amorphous La76Al24 oxide was studied in r²SCAN (remark: a learned potential made the glass), where its static relative permittivity ε$_r$ equals 23.4.
amorphous Hf42Te58 oxide was studied in r²SCAN (remark: a learned potential made the glass), where its static relative permittivity ε$_r$ equals 16.9.
Within r²SCAN, amorphous Ca$_{0.35}$Al$_{0.33}$Si$_{0.32}$O$_{0.99}$N$_{0.33}$ (remark: a learned potential made the glass) is found to have a static relative permittivity ε$_r$ of 9.83.
Within r²SCAN, amorphous Al$_{0.77}$Si$_{0.18}$Zr$_{0.05}$O$_{0.71}$N$_{0.6}$ (remark: a learned potential made the glass) is found to have a static relative permittivity ε$_r$ of 10.2.